Calculated properties

We ran PBE0 on CoSb3 (Im-3) and found that its elastic constant C33 is 211 GPa, its elastic constant C44 is 61.5 GPa and its elastic constant C66 is 61.5 GPa. When NaMgF3 (Pnma) is calculated with r2SCAN+D4, the elastic constant C33 is 130 GPa, the elastic constant C44 is 42.0 GPa and the elastic constant C66 is 48.9 GPa. When cubic ZrC is calculated with rev-vdW-DF2, the elastic constant C33 is 484 GPa, the elastic constant C44 is 153 GPa and the elastic constant C66 is 153 GPa. As measured, it has a C44 of 159 GPa (rock salt, single crystal). We ran HSE06 on rhombohedral perovskite PrAlO₃ and found that its elastic constant C33 is 427 GPa, its elastic constant C44 is 127 GPa and its elastic constant C66 is 117 GPa.